Task: estimate the optB88-vdW//rev-vdW-DF2 result for Ru(c-C(CH₂CH₃)CCHCHCH)* → Ru* + c-C(CH₂CH₃)CCHCHCH* on Ru(101̄5) (remark: this method puts whole depositions too far uphill).
Answer: Δ_rE for separately adsorbed species 0.11 eV

Q: What does RPBE-D3//r2SCAN+rVV10 give for AlMe2Cl adsorbed on GaAs(110), with one OH on each top Ga and one H on each top As (coverage 0.74 × 10¹⁴ cm⁻², molecular state) (remark: not checked against measurements; counts from the monomer, though the vapour can be largely dimers; the surface is metastable, as it has a lower form; at best metastable, as a reacted form is lower in r2SCAN+rVV10)?
A: The adsorption energy (negative if bound) is -1.67 eV.

Task: estimate the RPBE ΔSCF on r2SCAN+rVV10 geometries result for a surface O atom (bonded to 3 Ti, and to Hf of the adsorbate; 0.1 Å above the adsorbate-free surface's top heavy atom) beside intact adsorbed Hf(OMe)4 on TiN(111) covered by 2/3 ML O + 1/3 ML OH, both on the N sites that continue the bulk lattice (surface concentration Γ = 1.08 nm⁻²) (remark: its lab check passed, but had no case like this; an idealized termination).
Answer: O 1s binding energy (referenced to the Fermi level, calibrated to one measured line) 530.80 eV

Q: What does r2SCAN give for a Ga atom (bonded to 4 O; 2.66 Å from the defect) at interstitial H (charge -1; as a hydroxyl; nearest metals Zn at 2.7 Å, Ga at 2.7 Å, Zn at 2.7 Å, In at 2.8 Å and In at 3.0 Å) in amorphous phase of In-Ga-Zn-O with 4:2:3 cation stoichiometry (remark: such values missed their lab check; a learned potential made the glass; metals trap two of the electrons, and in HSE06 such forms are almost never as stable as charge +1; includes a lasting rearrangement of the glass; the sign means little, as η is near 1)?
A: The C_Q(⁷¹Ga) is 22.9 MHz and the electric field gradient asymmetry parameter is 0.90.